DFT results

According to DFT-LDA, LaAuS2 (C2/m) has an energy of formation of -1.36 eV per atom.

At the DFT (r2SCAN) level, potassium hydrosulfide (P2₁/m) ((001) in-plane biaxial strain of +2.4%, no out-of-plane cell relaxation) shows a lowest optical phonon at the zone centre (negative if imaginary) of 55.26 cm⁻¹, a mean electronic relative permittivity of 2.648 and a long-wavelength refractive index (mean over directions) of 1.627.